1. magnesium zinc selenide (MgZn$_{3}$Se$_{4}$) in I$\bar{4}$2m: HSE calculated E$_{gap}$ 2.62 eV
2. MgTe (magnesium telluride) in P6$_{3}$/mmc: HSE calculated E$_{gap}$ 1.56 eV; vs expt.: MgTe (zincblende, F-43m): band gap 3.4 eV (direct, low temperature)
3. Al$_{6}$PtNi$_{6}$SrO$_{18}$ in R$\bar{3}$, (10$\bar{1}$1) surface plane: r²SCAN (remark: may be polar) surface energy 1.49 J m⁻²
4. Fe3TaSe5 in C2/m: r2SCAN+rVV10 volume per atom 18.9 Å³/atom
5. zinc cobalt oxide (Zn$_{3}$CoO$_{4}$) in Pmc2$_{1}$: r2SCAN+U bulk elastic modulus 149 GPa
6. calcium bismuth zirconium sulfide (CaBi$_{2}$ZrS$_{6}$) in C2: r²SCAN D$_{calc}$ 4.62 g/cm³, energy relative to the most stable decomposition products 26 meV per atom, energy of cohesion 4.23 eV per atom
7. cobalt molybdenum nitride (Co$_{3}$MoN$_{4}$) in Pmn2$_{1}$, (001) surface plane: r²SCAN surface energy 1.31 J m⁻²
8. Ga$_{2}$TeF$_{4}$ in P2$_{1}$: r2SCAN+rVV10 calculated minimum direct band gap 0.64 eV
9. C$_{13}$H$_{7}$N$_{3}$Se in P2$_{1}$: HSE calculated minimum direct band gap 1.29 eV
10. calcium nickel hydride (Ca$_{2}$NiH$_{6}$) in I4/mmm: r²SCAN volume per atom 9.1 Å³/atom
11. lithium iron iridium arsenide (Li$_{3}$Fe$_{2}$IrAs$_{3}$) in Pmmn: r²SCAN modulus of rigidity 37 GPa, Young's modulus of elasticity 92 GPa
12. Co$_{2}$NiCu$_{5}$ intermetallic in R$\bar{3}$m, double counting: fixed, bands: pbesol, kelvin: 600: PBEsol+DMFT at 600 K with a fixed double counting, paramagnetic DMFT electronic specific heat coefficient per formula unit 79.8 mJ/(mol K²), largest dynamically screened local magnetic moment along a single axis in the paramagnetic phase (DMFT) 0.98 Bohr magnetons
13. strontium iron nitride (Sr$_{3}$Fe$_{3}$N$_{5}$) in P$\bar{1}$: a test of r2SCAN's magnetic order (no splitting calculated) (remark: not an altermagnet) average altermagnetic spin splitting (HSE06) 0.000 eV
14. copper tantalum selenide (CuTa$_{2}$Se$_{4}$) in F$\bar{4}$3m: r2SCAN+rVV10 volume per atom 20.9 Å³/atom
15. niobium manganese gallium germanide (Nb$_{3}$Mn$_{3}$GaGe$_{2}$) in P$\bar{6}$2m: LDA calculated E$_{gap}$ 0.00 eV
16. calcium copper tin arsenide (Ca$_{2}$CuSn$_{2}$As) in R3m: r²SCAN modulus of rigidity 35 GPa, Young's modulus of elasticity 86 GPa